First-principles data

According to r²SCAN ΔSCF on r²SCAN+rVV10 geometries, a Si atom (bonded to 4 F) of intact adsorbed SiF4 on bare Mo(110) (coverage 0.89 per nm²) (remark: its lab check passed, but had no case like this; at best metastable, as a reacted form is lower) has a BE(Si 2p3/2) relative to the Fermi edge with single-line experimental calibration of 102.42 eV.
At the DD-PBE0 level, the O-site F dopant in amorphous InGaZnO (In/Ga/Zn = 1/3/2) (O site with d(O–Ga) = 1.84 Å, d(O–Zn) = 1.88 Å, d(O–In) = 2.22 Å in the defect-free cell) (remark: a learned potential made the glass; not checked against measurements; one site in one model) shows a (-1/+1) charge transition level below the CBM of -0.01 eV.
According to a mean-field microkinetic model on optB88-vdW//rev-vdW-DF2 (worse than guessing on published processes), the Ir(C2H4)2(acac)/O2/CH3OH ABC-type thermal ALD process for Ir on Ir(111) (doses: 10 Pa for 2 s then 100 Pa for 10 s then 100 Pa for 10 s, with 5 s purges, acac: acetylacetonate) (remark: this model missed its lab check; depends on steps whose barriers are unknown; the model has no sink for the precursor's carbon, so any that stays limits growth) has a lower limit of the ALD temperature window (scanned from 50 to 400 °C) of 250 °C.
At the RPBE//rev-vdW-DF2 level, cyclo[C(CH2CH3)CH2CH2CH2CH2CH2]* → cyclo[C(CH2CH3)CH2CH2CH2CH2CH]* + H* on Ru(0001) (remark: not checked against measurements) shows a surface reaction energy ΔE, each adsorbate in its own cell of -0.52 eV.